First-principles data

Formula; Case; Theory; Remark; Result
the aqueous cleavage of the Si-C bond of Si(OH)3-CH2SiH3 (a cluster model of SiC or SiCO) by acid hydrolysis with H3O⁺; 4 further explicit waters, etchant at 1 mol/L, direct path with no adduct; ωB97M-V/C-PCM//B3LYP-D4; "this method missed its lab check; probably too high, as the hydronium must stay beside the bond"; "relative Gibbs energy of the pre-reactive complex (25 °C, separated reactants as zero) 20.0 kJ mol⁻¹; free energy of TS1 (H transfer) relative to isolated reactants at 25 °C 156.8 kJ mol⁻¹; Gibbs free energy of the intermediate (bond intact) relative to the separated reactants at 25 °C 124.9 kJ mol⁻¹; Gibbs energy of the second transition state relative to the separated reactants (Si-O forms, Si-C breaks and H transfer, 25 °C) 139.3 kJ/mol; G(product complex) − G(separated reactants) at 25 °C -45.4 kJ mol⁻¹"
aqueous In(OH)2(H2O)-NHIn(OH)2(H2O) + OH⁻ reaction (In–N cleavage, InN cluster model); 1 M etchant, +3 explicit H2O, hydrolytic cleavage; LC-ωPBE-D3(BJ)/SMD//B3LYP-D4; "this method missed its lab check; includes the metal's uptake of water; the metal may hold too few waters; forms with a further bridge, which can be much lower, were left out"; "relative Gibbs energy of the pre-reactive complex (25 °C, separated reactants as zero) -38.7 kJ mol⁻¹; free energy barrier to In–N bond breaking measured from the isolated reactants at 25 °C 17.5 kJ mol⁻¹; G(product complex) − G(separated reactants) at 25 °C -43.9 kJ mol⁻¹"